Formula & Space group & Case & Method & Workfunction [eV] \\
\hline
(001)-oriented orthorhombic Ag₂PO₄ surface & Fddd & film 5.9 angstroms in thickness & HSEsol & 8.3 \\